DFT results

According to r2SCAN, tetragonal SrBaH2Cl2 (P4mm, tetragonal) has an average QTAIM atomic volume of Ba of 25.2 Å3, an average QTAIM atomic volume of Sr of 19.1 Å3, an average QTAIM atomic volume of H of 11.9 Å3 and an average QTAIM atomic volume of Cl of 30.4 Å3.